DFT results

[rev-vdW-DF2] decomposition of surface-bound Ni(CH₃)Cl to surface-bound NiCl and CH₃ on aluminum-terminated Ni₂Al₃(101̄1) (remark: the saddle has no imaginary mode on a rigid slab): breaking Ni-C bond distance at the TS = 3.34 Å, q_ads(TS), net Bader charge = -3.06 e, zero-point vibrational energy correction to the forward reaction barrier = -0.01 eV